DFT results

monoclinic zirconia, chlorine–lanthanum complex (Cl_O–La_Zr), most favourable atomic arrangement for each defect charge
functional: r2SCAN
remark: the supercell may bias an open shell's anisotropy; unreliable, as a carrier is only weakly bound; not checked against measurements
lowest principal value of the force dipole tensor at defect charge q = -1, Fermi level at the top of the valence band (positive when it dilates the crystal): 12.7 eV
middle of the three eigenvalues of the elastic dipole P, charge state q = -1, Fermi level pinned at the VBM, P > 0 for expansion: 26.3 eV
maximum eigenvalue of the elastic dipole tensor Pij for q = -1 and EF = E_VBM (positive = expansive): 36.6 eV

HfO2 in Pca21, N on O's site next to Ta on Hf's site, in its lowest form at each charge
functional: HSE06
remark: not checked against measurements
lowest principal elastic dipole moment at charge 0 (positive sign: defect expands the lattice): -4.1 eV
intermediate eigenvalue of the elastic dipole tensor in charge state 0 (positive for lattice expansion): -2.1 eV
maximum eigenvalue of the elastic dipole tensor Pij for q = 0 (positive = expansive): -1.0 eV

rhombohedral lanthanum aluminate, manganese atom occupying an aluminum lattice site, most favourable atomic arrangement for each defect charge
functional: DD-r2SCAN
remark: rough, as the host's stress is far from linear; the supercell may bias an open shell's anisotropy; not checked against measurements
lowest principal value of the force dipole tensor at defect charge q = +1, Fermi level at the top of the valence band (positive when it dilates the crystal): 0.9 eV
middle of the three eigenvalues of the elastic dipole P, charge state q = +1, Fermi level pinned at the VBM, P > 0 for expansion: 1.3 eV
maximum eigenvalue of the elastic dipole tensor Pij for q = +1 and EF = E_VBM (positive = expansive): 1.3 eV

monoclinic gallium oxide, magnesium–sulfur complex (Mg_Ga–S_O), most favourable atomic arrangement for each defect charge
functional: DD-r2SCAN
remark: the pair may not be bound; not checked against measurements
lowest principal value of the force dipole tensor at defect charge q = -1, Fermi level at the top of the valence band (positive when it dilates the crystal): 13.5 eV
middle of the three eigenvalues of the elastic dipole P, charge state q = -1, Fermi level pinned at the VBM, P > 0 for expansion: 17.0 eV
maximum eigenvalue of the elastic dipole tensor Pij for q = -1 and EF = E_VBM (positive = expansive): 22.5 eV

fluorite calcium fluoride, sodium–yttrium complex (Na_Ca–Y_Ca), most favourable atomic arrangement for each defect charge
functional: r2SCAN
remark: the supercell may bias an open shell's anisotropy; not checked against measurements
lowest principal value of the force dipole tensor at defect charge q = +1, Fermi level at the top of the valence band (positive when it dilates the crystal): -2.5 eV
middle of the three eigenvalues of the elastic dipole P, charge state q = +1, Fermi level pinned at the VBM, P > 0 for expansion: 2.4 eV
maximum eigenvalue of the elastic dipole tensor Pij for q = +1 and EF = E_VBM (positive = expansive): 3.0 eV

zinc-blende gallium phosphide, cadmium–oxygen complex (Cd_Ga–O_P), most favourable atomic arrangement for each defect charge
functional: r2SCAN
remark: not checked against measurements
lowest principal elastic dipole moment at charge 0 (positive sign: defect expands the lattice): -5.5 eV
intermediate eigenvalue of the elastic dipole tensor in charge state 0 (positive for lattice expansion): -5.5 eV
maximum eigenvalue of the elastic dipole tensor Pij for q = 0 (positive = expansive): -3.1 eV

diamond cubic silicon, platinum–lithium complex (Pt_Si–Liᵢ), most favourable atomic arrangement for each defect charge
functional: DD-r2SCAN
remark: the spin is unsure
lowest principal value of the force dipole tensor at defect charge q = +1, Fermi level at the top of the valence band (positive when it dilates the crystal): -3.0 eV
middle of the three eigenvalues of the elastic dipole P, charge state q = +1, Fermi level pinned at the VBM, P > 0 for expansion: -2.2 eV
maximum eigenvalue of the elastic dipole tensor Pij for q = +1 and EF = E_VBM (positive = expansive): 12.4 eV

4H-SiC in P63mc, Be on Si's site next to vanadium (V, which isn't a vacancy) on Si's site, in its lowest form at each charge
functional: HSE06
remark: not checked against measurements
lowest principal elastic dipole moment at charge 0 (positive sign: defect expands the lattice): -0.7 eV
intermediate eigenvalue of the elastic dipole tensor in charge state 0 (positive for lattice expansion): 2.1 eV
maximum eigenvalue of the elastic dipole tensor Pij for q = 0 (positive = expansive): 4.2 eV

alpha-alumina in R-3c, lanthanum–hydrogen complex (La_Al–Hᵢ), most favourable atomic arrangement for each defect charge
functional: HSE06
remark: not checked against measurements
lowest principal value of the force dipole tensor at defect charge q = -1, Fermi level at the top of the valence band (positive when it dilates the crystal): 14.0 eV
middle of the three eigenvalues of the elastic dipole P, charge state q = -1, Fermi level pinned at the VBM, P > 0 for expansion: 44.3 eV
maximum eigenvalue of the elastic dipole tensor Pij for q = -1 and EF = E_VBM (positive = expansive): 58.0 eV

α-quartz silica, arsenic–vacancy complex (As_Si–v_Si), most favourable atomic arrangement for each defect charge
functional: r2SCAN
remark: depends on the cell's size; the supercell may bias an open shell's anisotropy; not checked against measurements
lowest principal value of the force dipole tensor at defect charge q = +1, Fermi level at the top of the valence band (positive when it dilates the crystal): -24.2 eV
middle of the three eigenvalues of the elastic dipole P, charge state q = +1, Fermi level pinned at the VBM, P > 0 for expansion: 2.7 eV
maximum eigenvalue of the elastic dipole tensor Pij for q = +1 and EF = E_VBM (positive = expansive): 13.9 eV

Si2N2O in Cmc21, interstitial vanadium (V, which isn't a vacancy), in the lowest form on its migration path
functional: r2SCAN
remark: a rival form or path lies close; the supercell may bias an open shell's anisotropy; not checked against measurements
lowest principal value of the force dipole tensor at defect charge q = +2, Fermi level at the top of the valence band (positive when it dilates the crystal): -12.6 eV
middle of the three eigenvalues of the elastic dipole P, charge state q = +2, Fermi level pinned at the VBM, P > 0 for expansion: -8.2 eV
maximum eigenvalue of the elastic dipole tensor Pij for q = +2 and EF = E_VBM (positive = expansive): -4.9 eV

beta-Si3N4 in P63/m, Mg on Si's site next to Mg on Si's site, in its lowest form at each charge
functional: r2SCAN
remark: the pair may not be bound; the supercell may bias an open shell's anisotropy; not checked against measurements
lowest principal value of the force dipole tensor at defect charge q = -3, Fermi level at the top of the valence band (positive when it dilates the crystal): 25.1 eV
middle of the three eigenvalues of the elastic dipole P, charge state q = -3, Fermi level pinned at the VBM, P > 0 for expansion: 34.8 eV
maximum eigenvalue of the elastic dipole tensor Pij for q = -3 and EF = E_VBM (positive = expansive): 36.9 eV